{"compound": "CaCo2Ge2", "space_group": "No. 139", "system": "at the lattice parameters of GdCo2Ge2", "method": "HSE06", "density of states within about 0.4 eV of the Fermi level [states/eV per atom]": 0.237}
{"compound": "PdNi7Si8", "space_group": "No. 8", "system": "biaxially strained by +2% in the (010) plane, cell otherwise fixed", "method": "r²SCAN", "density of states within about 0.4 eV of the Fermi level [states/eV per atom]": 0.293, "energy relative to the unstrained cell [meV/atom]": 10.84, "mean in-plane stress, positive in tension [GPa]": 6.777}
{"compound": "In7Pb5", "space_group": "No. 25", "method": "r²SCAN", "density of states within about 0.4 eV of the Fermi level [states/eV per atom]": 0.444}
{"compound": "TiNbSi4", "space_group": "No. 12", "method": "r²SCAN", "density of states within about 0.4 eV of the Fermi level [states/eV per atom]": 0.386}
{"compound": "Mg2ZnAl", "space_group": "No. 11", "system": "ordered P21/m structure with 100% unlike-atom pairs", "method": "LDA", "density of states within about 0.4 eV of the Fermi level [states/eV per atom]": 0.328}
{"compound": "MoWPt4Si6", "space_group": "No. 6", "system": "under biaxial strain of -1% in the (001) plane", "method": "r²SCAN", "density of states within about 0.4 eV of the Fermi level [states/eV per atom]": 0.200, "energy relative to the unstrained cell [meV/atom]": 3.984, "mean in-plane stress, positive in tension [GPa]": -4.236}
{"compound": "FGT (Fe3GeTe2)", "space_group": "No. 194", "method": "r2SCAN+rVV10", "density of states within about 0.4 eV of the Fermi level [states/eV per atom]": 0.495, "spin polarisation near the Fermi level [%]": -1.24, "shear modulus (Hill average) [GPa]": 23.23, "Young's modulus (Hill average) [GPa]": 60.16, "elastic constant C11 [GPa]": 145.9, "elastic constant C12 [GPa]": 83.03}
{"compound": "Cu3AsS4", "space_group": "No. 38", "method": "OFR2", "density of states within about 0.4 eV of the Fermi level [states/eV per atom]": 0.526}
{"compound": "Sr3NbFe2O9", "space_group": "P-3m1", "method": "r²SCAN", "density of states within about 0.4 eV of the Fermi level [states/eV per atom]": 0.182, "spin polarisation near the Fermi level [%]": 2.44, "largest spin moment on one atom [μB]": 3.745}
{"compound": "AlWMo2Co12", "space_group": "No. 187", "method": "GGA-PBEsol", "density of states within about 0.4 eV of the Fermi level [states/eV per atom]": 1.122}
{"compound": "Mo2W2PdPt7", "space_group": "No. 25", "method": "BEEF-vdW", "density of states within about 0.4 eV of the Fermi level [states/eV per atom]": 0.580}
{"compound": "Fe3Al2Si4", "space_group": "No. 63", "method": "GGA-PBEsol", "density of states within about 0.4 eV of the Fermi level [states/eV per atom]": 0.306}